4H-SiC (P63mc) with Tl on 1.56% of the Si sites (7.6×10²⁰ cm⁻³), periodic array of neutral dopants, site beside 4 C (hexagonal), at the undoped r2SCAN lattice, site symmetry 3m, no spin-orbit coupling
functional: TASK on r²SCAN geometries
remark: not checked against measurements; another form is close in energy, and other methods may prefer it; its carriers are neither clearly free nor bound; the valence band edge is ill-defined
theoretical mean energy of the minority-spin impurity band in the gap (above the valence band edge): 0.24 eV
theoretical bottom of the minority-spin impurity band in the gap (above the valence band edge): 0.15 eV
theoretical top of the minority-spin impurity band in the gap (above the valence band edge): 0.34 eV
filling of the minority-spin impurity band in the gap: 18 %
share on Tl of the minority-spin impurity band in the gap: 13 %
share on Tl's neighbors of the minority-spin impurity band in the gap: 30 %

Ge-doped InAlP₂ (P-4m2, 1.4×10²¹ cm⁻³, 12.5% of In sites substituted), ordered alloy, periodic array of neutral dopants, at the undoped r2SCAN lattice, no spin-orbit coupling
functional: TASK on r²SCAN geometries
remark: not checked against measurements
theoretical mean energy of the minority-spin impurity band in the gap (above the valence band edge): 2.30 eV
theoretical bottom of the minority-spin impurity band in the gap (above the valence band edge): 1.90 eV
theoretical top of the minority-spin impurity band in the gap (above the valence band edge): 2.47 eV
filling of the minority-spin impurity band in the gap: 6 %
share on Ge of the minority-spin impurity band in the gap: 28 %
share on Ge's neighbors of the minority-spin impurity band in the gap: 42 %